Q: What does r2SCAN with HSE06 band edges give for a Zr antisite on the Ge site in tetragonal Zr$_{3}$GeO$_{8}$ (I$\bar{4}$2m) (Δμ at the growth limit of lowest defect ΔH$_{f}$) (remark: further charges may be stable)?
A: The formation energy with Fermi level at valence band top (charge +2) is -0.53 eV and the formation energy with Fermi level at valence band top (charge 0) is 0.75 eV.

Q: What does r2SCAN + spin-orbit coupling give for orthorhombic BaCuCrS$_{3}$ (Cmcm)?
A: The orbital moments (spins along b, Cr) is -0.026 μB and the orbital moments (spins along a, Cr) is -0.024 μB.

Q: What does r2SCAN meta-GGA give for orthorhombic MgZrCo (Cmcm) (remark: With all its spins parallel, the crystal lies 15 meV per spin above this order in r2SCAN, which is far less than in the model. So its spins don't follow the model, and none of these values can be relied on)?
A: The mean spins by Hirshfeld partitioning (Co) is 0.88 μB.

Task: estimate the r2SCAN with HSE06 band edges result for a Ta antisite on the La site in orthorhombic LaTa$_{3}$O$_{9}$ (Pnma) (Δμ at the growth limit of lowest defect ΔH$_{f}$) (remark: further charges may be stable).
Answer: formation energy with Fermi level in mid gap -0.24 eV

Task: estimate the r2SCAN meta-GGA result for orthorhombic LaPtAgAl$_{5}$ (Imm2).
Answer: field gradient Vzz (Pt) 5.99 ×10²¹ V/m² and field gradient's asymmetry (Pt) 0.47

Task: estimate the r2SCAN+rVV10 result for the 197Au Mössbauer resonance in tetragonal EuAu$_{2}$Cl$_{8}$ (I422).
Answer: quadrupole splitting (Au) -0.10 mm/s, field gradient Vzz (Au) -0.92 ×10²¹ V/m² and field gradient's asymmetry (Au) 0.68

Task: estimate the r2SCAN meta-GGA result for trigonal Sr$_{3}$RhTi$_{2}$O$_{9}$ (P$\bar{3}$m1).
Answer: spin wave stiffness 620 meV Å² and exchange stiffness 1.4 pJ/m

Q: What does r2SCAN meta-GGA give for monoclinic NbP$_{4}$O$_{12}$ (C2/c) (at T = 600 K)?
A: The frequency below which heat is carried (50%) is 56 cm-1 and the frequency below which heat is carried (90%) is 950 cm-1.

Q: What does HSE06 hybrid DFT give for CeCl2F (C2/c)?
A: The theoretical band gap is 4.7 eV.

Q: What does r2SCAN meta-GGA give for the 197Au Mössbauer resonance in orthorhombic Pd$_{5}$PtAu$_{2}$ (Pbam)?
A: The quadrupole splitting (Au) is 0.08 mm/s, the field gradient Vzz (Au) is 0.72 ×10²¹ V/m² and the field gradient's asymmetry (Au) is 0.24.

Q: What does r2SCAN meta-GGA give for orthorhombic Ba$_{2}$Zn (Cmc2$_{1}$)?
A: The volume is 46 Å³ per atom.

Q: What does HSE06 + spin-orbit coupling give for orthorhombic ThCr$_{2}$B$_{6}$ (Immm)?
A: The undoped conductivity over relaxation time (c, 300 K) is 200 ×10¹⁸ per Ω m s, the undoped conductivity over relaxation time (c, 600 K) is 200 ×10¹⁸ per Ω m s and the undoped conductivity over relaxation time (c, 900 K) is 210 ×10¹⁸ per Ω m s.

Q: What does r2SCAN meta-GGA give for monoclinic AcIrF$_{7}$ (P2$_{1}$)?
A: The theoretical band gap with spin-orbit coupling is 0.68 eV.

Q: What does r2SCAN meta-GGA give for Ba2Au6Ga (P-3m1)?
A: The quadrupole coupling size (Au) is 158 MHz and the highest NQR line (Au) is 89.1 MHz.

Q: What does r2SCAN + spin-orbit coupling give for Y3Co2Au (P4/mmm)?
A: The magnetic anisotropy constant is -0.97 MJ/m³ and the magnetic anisotropy energy is -0.38 meV per magnetic atom.

Task: estimate the r2SCAN meta-GGA result for the 197Au Mössbauer resonance in tetragonal Ti$_{2}$NbAuN (P4/mmm).
Answer: quadrupole splitting (Au) 0.81 mm/s, field gradient Vzz (Au) 7.63 ×10²¹ V/m² and field gradient's asymmetry (Au) 0.00

Q: What does r2SCAN meta-GGA give for the 197Au Mössbauer resonance in tetragonal Y$_{4}$Cu$_{2}$AuSb$_{8}$ (I$\bar{4}$2m)?
A: The quadrupole splitting (Au) is -0.26 mm/s, the field gradient Vzz (Au) is -2.49 ×10²¹ V/m² and the field gradient's asymmetry (Au) is 0.00.

Q: What does r2SCAN meta-GGA give for the 193Ir Mössbauer resonance in tetragonal Hf$_{3}$MnIr$_{2}$ (P4/mmm)?
A: The quadrupole splitting (Ir) is -2.04 mm/s, the field gradient Vzz (Ir) is -13.2 ×10²¹ V/m² and the field gradient's asymmetry (Ir) is 0.00.

Task: estimate the GW (G0W0@r2SCAN) result for rhombohedral V$_{2}$Mo$_{2}$O$_{11}$ (R$\bar{3}$m).
Answer: theoretical band gap 1.4 eV

Task: estimate the r2SCAN meta-GGA result for LaAu4Sn6 (I-42m).
Answer: field gradient Vzz (Au) -5.61 ×10²¹ V/m² and field gradient's asymmetry (Au) 0.32

Q: What does r2SCAN meta-GGA give for PaIrPd2 (P4/mmm)?
A: The field gradient Vzz (Ir) is -21.1 ×10²¹ V/m², the field gradient's asymmetry (Ir) is 0.00, the quadrupole coupling size (Ir) is 416 MHz and the highest NQR line (Ir) is 208 MHz.

Task: estimate the r2SCAN meta-GGA result for Mn4AuGeC2 (P-6m2).
Answer: field gradient Vzz (Au) -15.6 ×10²¹ V/m², field gradient's asymmetry (Au) 0.00, quadrupole coupling size (Au) 206 MHz and highest NQR line (Au) 103 MHz

Task: estimate the r2SCAN with HSE06 band edges result for interstitial O in orthorhombic BaGeOF$_{4}$ (Pbcm) (Δμ at the growth limit of lowest defect ΔH$_{f}$).
Answer: formation energy with Fermi level at valence band top (charge +2) 1.52 eV and formation energy with Fermi level at valence band top (charge +1) 1.65 eV

Task: estimate the r2SCAN meta-GGA result for orthorhombic Zr$_{3}$Ir$_{2}$PdZn$_{2}$Al (Amm2).
Answer: field gradient Vzz (Ir) 37.3 ×10²¹ V/m², field gradient's asymmetry (Ir) 0.15, quadrupole coupling size (Ir) 736 MHz and highest NQR line (Ir) 369 MHz